| compound | symmetry | system | theory | remark | result |
|---|---|---|---|---|---|
| orthorhombic ZrBr$_2$Cl | #38 | V$_{Br}^{×}$ defect (site 2 of 3), 32-atom host supercell | optB88-vdW | - | calculated energy of the lowest unoccupied state relative to the highest occupied state 0.000 eV |
| ε-iron monosilicide | - | Cu$_{Fe}$ defect, 1 of 16 replaced | DFT (PBEsol) | - | calculated energy of the lowest unoccupied state relative to the highest occupied state 0.000 eV |
| triclinic CaTl$_2$HgF$_6$ | #1 | V$_{Tl}^{×}$ defect (6-fold site), 30-atom host supercell | DD-r²SCANH | - | calculated energy of the lowest unoccupied state relative to the highest occupied state 3.045 eV; net μ$_{spin}$ per cell 1 Bohr magnetons; maximum local spin moment 0.414 Bohr magnetons |
| cubic silicon (Si) | #206 | Zn$_{Si}$ defect, 1 of 64 replaced | DFT-LDA | - | calculated energy of the lowest unoccupied state relative to the highest occupied state 0.000 eV |
| trigonal Se | P3121 | Ag substituting for Se, 5.56% Ag | r²SCAN+D3(BJ)-ATM | doubtful: a missing or small moment may come from starting with too little spin, or none | calculated energy of the lowest unoccupied state relative to the highest occupied state 0.000 eV |
| L12 Pd$_3$Sn | - | Cr$_{Sn}$ defect, 1 of 8 replaced | DFT (PBEsol) | doubtful: the moment doesn't fit the electron count, so bands are partly filled on this k-mesh | calculated energy of the lowest unoccupied state relative to the highest occupied state 0.000 eV |
| orthorhombic In$_3$Ga$_3$As$_4$Sb$_2$ | #25 | Sn$_{Sb}$ defect (next to 4 In), 1 of 4 replaced | HSE06 hybrid DFT | - | calculated energy of the lowest unoccupied state relative to the highest occupied state 0.000 eV |
| tetragonal Y$_3$Sc$_2$InN$_6$ | #99 | V$_{Y}^{×}$ defect (site 2 of 3), 48-atom host supercell | DFT (PBEsol) | doubtful: the moment doesn't fit the electron count, so bands are partly filled on this k-mesh | calculated energy of the lowest unoccupied state relative to the highest occupied state 0.000 eV |
| tetradymite-type Sb$_2$SeTe$_2$ | - | Hg$_{Sb}$ defect, 1 of 14 replaced | HSE06+D3(BJ) | - | calculated energy of the lowest unoccupied state relative to the highest occupied state 0.000 eV |
| monoclinic LiSrBO$_3$ | #14 | Ge$_{B}$ defect, 1 of 4 replaced | DD-PBE0 | - | calculated energy of the lowest unoccupied state relative to the highest occupied state 3.775 eV; net μ$_{spin}$ per cell 1 Bohr magnetons; maximum local spin moment 0.278 Bohr magnetons |
| monoclinic In$_3$SbTe$_6$ | #11 | Se$_{Te}$ defect (site 1 of 6), 1 of 24 replaced | rev-vdW-DF2 | - | calculated energy of the lowest unoccupied state relative to the highest occupied state 0.000 eV |
| monoclinic ordered HgS$_{0.2}$Se$_{0.2}$Te$_{0.6}$ | Cm, no. 8 | neutral S$_{\mathrm{Te}}$ (site 2 of 3), 30-atom cell | r2SCAN meta-GGA | - | calculated energy of the lowest unoccupied state relative to the highest occupied state 0.000 eV |
| monoclinic AgCoF$_4$ | #10 | - | HISS | - | calculated energy of the lowest unoccupied state relative to the highest occupied state 2.599 eV; maximum local spin moment 3.299 Bohr magnetons |
| orthorhombic CoAsO$_4$ | #30 | Ni$_{Co}$ defect, 1 of 4 replaced | DFT (PBEsol) | - | calculated energy of the lowest unoccupied state relative to the highest occupied state 0.000 eV |
| monoclinic Al$_6$NAsSb$_4$ | #5 | V$_{Sb}^{×}$ defect (site 1 of 4), 36-atom host supercell | HSE06 hybrid DFT | - | calculated energy of the lowest unoccupied state relative to the highest occupied state 0.000 eV |
| Ta3Zn2N | P4132 | Nb substituting for Ta, 1 in 12 | r2SCAN meta-GGA | - | calculated energy of the lowest unoccupied state relative to the highest occupied state 0.000 eV |